Computed values

| crystal | case | method | remark | oxygen K-edge photoabsorption onset (defined by σ reaching 0.25 Mb) [eV] | spectral centroid Ec of the oxygen K-edge absorption in the range 528 to 548 eV [eV] | energy position of peak 1 of 3 in the O K-edge X-ray absorption near-edge structure [eV] | absorption peak position E_peak at the O K edge (peak 2 of 3) [eV] | energy position of peak 3 of 3 in the O K-edge absorption spectrum [eV] |
|---|---|---|---|---|---|---|---|---|
| amorphous InGaZnO4 cooled from the melt at 270 K/ps | O atom (neighbours Ga at 1.86 Å (which has 5 O), Zn at 1.94 Å (4 O), In at 2.13 Å (5 O); 2.62 Å from the defect) at an O vacancy (charge 0; the missing O was bonded to 2 Ga and 1 Zn; nearest metals Zn at 1.6 Å, Ga at 1.8 Å, Ga at 1.8 Å, Zn at 3.2 Å and In at 3.4 Å), 1 eV broadening applied, energy calibrant: measured ZnO peak | LAK with a full core hole on r2SCAN geometries | such values missed their lab check; a learned potential made the glass | 531.00 | 538.41 | 535.1 | 540.0 | 545.5 |